DFT results

## KPSSe₂ in Immm
PBEsol results
remark: doubtful
⟨ε_∞⟩: 5.596
n_avg (long-wavelength limit, mean over directions): 2.365

## Be2ZnCdSe4 in Pc
PBEsol results
⟨ε_∞⟩: 6.801
n_avg (long-wavelength limit, mean over directions): 2.608

## PbTiBa₂O₆ in Amm2
AK13 results
⟨ε_∞⟩: 5.133
n_avg (long-wavelength limit, mean over directions): 2.265

## BiCa₄Se₂I in I4/mmm
r²SCAN results
⟨ε_∞⟩: 6.332
n_avg (long-wavelength limit, mean over directions): 2.516

## ordered Cd₀.₅Zn₀.₅S in I4̄2d
r²SCAN results
⟨ε_∞⟩: 5.497
n_avg (long-wavelength limit, mean over directions): 2.345

## Zn₃SnSe₂Te₂ in Amm2
PBEsol results
remark: doubtful
⟨ε_∞⟩: 11.89
n_avg (long-wavelength limit, mean over directions): 3.448

## Cd₄ZnSeTe₄ in Imm2
PBEsol results
remark: doubtful
⟨ε_∞⟩: 9.012
n_avg (long-wavelength limit, mean over directions): 3.002

## AgLi₂PS₄ in I4̄2m
PBEsol results
⟨ε_∞⟩: 5.619
n_avg (long-wavelength limit, mean over directions): 2.370
birefringence n_∥ − n_⊥ relative to the optic axis: -0.231

## In₂TlCsI₄ in P2/m
r²SCAN results
⟨ε_∞⟩: 4.720
n_avg (long-wavelength limit, mean over directions): 2.173

## CuRbCl₂ in C2/m
PBEsol results
⟨ε_∞⟩: 2.235
n_avg (long-wavelength limit, mean over directions): 1.495

## Ca₃BBiO₃ in P6₃/mmc
r²SCAN results
⟨ε_∞⟩: 5.404
n_avg (long-wavelength limit, mean over directions): 2.325
birefringence n_∥ − n_⊥ relative to the optic axis: -0.139

## InSrBaAsO₆ in F4̄3m
r²SCAN+D3(BJ)-ATM results
remark: doubtful
⟨ε_∞⟩: 4.405
n_avg (long-wavelength limit, mean over directions): 2.099

## Ca₄NPTe in Cmcm, at the lattice parameters of Ca₄NAsTe
PBEsol results
remark: doubtful
⟨ε_∞⟩: 8.004
n_avg (long-wavelength limit, mean over directions): 2.829

## NaYIn2Cl6 in R3, on the lattice of NaScIn2Cl6
EV93 results
⟨ε_∞⟩: 3.447
n_avg (long-wavelength limit, mean over directions): 1.857
birefringence n_∥ − n_⊥ relative to the optic axis: -0.030

## PbCs₂Se₂O₈ in R3̄m
EV93 results
⟨ε_∞⟩: 3.081
n_avg (long-wavelength limit, mean over directions): 1.755
birefringence n_∥ − n_⊥ relative to the optic axis: -0.073

## V₂LiNaS₄ in P3̄m1
PBEsol results
remark: doubtful
⟨ε_∞⟩: 14.42
n_avg (long-wavelength limit, mean over directions): 3.797